Simulation summary

formula; functional; remark; result
amorphous silicon-tellurium-selenium (32 at.% Si, 63 at.% Te and 5 at.% Se); r2SCAN+rVV10; "a learned potential made the glass; this method failed its lab check; its conductivities tend to be low"; Allen–Feldman thermal conductivity κ_AF at T = 600 K 0.123 W/(m K)
amorphous Si38Ge31Se31; r2SCAN+rVV10; "a learned potential made the glass; this method failed its lab check; its conductivities tend to be low"; "Allen–Feldman thermal conductivity κ_AF at T = 100 K 0.213 W/(m K); Allen–Feldman thermal conductivity κ_AF at T = 150 K 0.239 W/(m K); Allen–Feldman thermal conductivity κ_AF at T = 200 K 0.251 W/(m K); Allen–Feldman thermal conductivity κ_AF at T = 250 K 0.258 W/(m K); Allen–Feldman thermal conductivity κ_AF at T = 400 K 0.266 W/(m K); Allen–Feldman thermal conductivity κ_AF at T = 500 K 0.268 W/(m K)"
amorphous Hf59Al41 oxynitride with 49% N; r2SCAN+rVV10; "a learned potential made the glass; this method failed its lab check; its conductivities tend to be low"; Allen–Feldman thermal conductivity κ_AF at T = 600 K 0.958 W/(m K)
a-Si26.8Al8.5O61.5N3.2; r2SCAN+rVV10; "a learned potential made the glass; this method failed its lab check; its conductivities tend to be low"; Allen–Feldman thermal conductivity κ_AF at T = 600 K 1.15 W/(m K)
amorphous Al-doped HfO2 (22 cation % Al); r2SCAN+rVV10; "a learned potential made the glass; this method failed its lab check; its conductivities tend to be low"; Allen–Feldman thermal conductivity κ_AF at T = 600 K 1.05 W/(m K)
amorphous Hf67Mg33 oxide; r2SCAN+rVV10; "a learned potential made the glass; this method failed its lab check; its conductivities tend to be low"; "Allen–Feldman thermal conductivity κ_AF at T = 100 K 0.394 W/(m K); Allen–Feldman thermal conductivity κ_AF at T = 150 K 0.560 W/(m K); Allen–Feldman thermal conductivity κ_AF at T = 200 K 0.687 W/(m K); Allen–Feldman thermal conductivity κ_AF at T = 250 K 0.779 W/(m K); Allen–Feldman thermal conductivity κ_AF at T = 400 K 0.925 W/(m K); Allen–Feldman thermal conductivity κ_AF at T = 500 K 0.970 W/(m K)"
amorphous Al41La30Y21Hf8 oxide; r2SCAN+rVV10; "a learned potential made the glass; this method failed its lab check; its conductivities tend to be low"; "Allen–Feldman thermal conductivity κ_AF at T = 100 K 0.396 W/(m K); Allen–Feldman thermal conductivity κ_AF at T = 150 K 0.552 W/(m K); Allen–Feldman thermal conductivity κ_AF at T = 200 K 0.665 W/(m K); Allen–Feldman thermal conductivity κ_AF at T = 250 K 0.744 W/(m K); Allen–Feldman thermal conductivity κ_AF at T = 400 K 0.869 W/(m K); Allen–Feldman thermal conductivity κ_AF at T = 500 K 0.908 W/(m K)"
a-Zn-Si-W-O (cation ratio Zn:Si:W = 74:14:12); r2SCAN+rVV10; "a learned potential made the glass; this method failed its lab check; its conductivities tend to be low"; Allen–Feldman thermal conductivity κ_AF at T = 600 K 0.741 W/(m K)
amorphous Si79H21 at 2.191 g/cm³; r2SCAN+rVV10; "a learned potential made the glass; this method failed its lab check; its conductivities tend to be low"; "Allen–Feldman thermal conductivity κ_AF at T = 100 K 0.382 W/(m K); Allen–Feldman thermal conductivity κ_AF at T = 150 K 0.492 W/(m K); Allen–Feldman thermal conductivity κ_AF at T = 200 K 0.557 W/(m K); Allen–Feldman thermal conductivity κ_AF at T = 250 K 0.598 W/(m K); Allen–Feldman thermal conductivity κ_AF at T = 400 K 0.652 W/(m K); Allen–Feldman thermal conductivity κ_AF at T = 500 K 0.667 W/(m K)"
amorphous tin-germanium-arsenic-tellurium (15 at.% Sn, 35 at.% Ge, 15 at.% As and 35 at.% Te); r2SCAN+rVV10; "a learned potential made the glass; this method failed its lab check; its conductivities tend to be low"; Allen–Feldman thermal conductivity κ_AF at T = 600 K 0.181 W/(m K)
amorphous indium-germanium-selenium (16 at.% In, 46 at.% Ge and 38 at.% Se); r2SCAN+rVV10; "a learned potential made the glass; this method failed its lab check; its conductivities tend to be low"; "Allen–Feldman thermal conductivity κ_AF at T = 100 K 0.205 W/(m K); Allen–Feldman thermal conductivity κ_AF at T = 150 K 0.222 W/(m K); Allen–Feldman thermal conductivity κ_AF at T = 200 K 0.229 W/(m K); Allen–Feldman thermal conductivity κ_AF at T = 250 K 0.233 W/(m K); Allen–Feldman thermal conductivity κ_AF at T = 400 K 0.237 W/(m K); Allen–Feldman thermal conductivity κ_AF at T = 500 K 0.238 W/(m K)"
amorphous Si43N31H26 at 2.495 g/cm³; r2SCAN+rVV10; "a learned potential made the glass; this method failed its lab check; its conductivities tend to be low"; Allen–Feldman thermal conductivity κ_AF at T = 600 K 1.06 W/(m K)